Computed values

CdSn2S3 [Imm2, no. 44], atomically thin sheet, 2 layers by LDA (remark: doubtful) -> cleavage energy 0.6 J/m²
ZrSe2 [P63mc, no. 186], atomically thin sheet, 4 layers by r²SCAN+rVV10 -> cleavage energy 0.3 J/m²
CdCl2 [R-3m, no. 166], atomically thin sheet, 2 layers by LDA -> cleavage energy 0.2 J/m²
BaPbI [R-3m], sheet, 1 layer by rev-vdW-DF2 -> cleavage energy 0.2 J/m²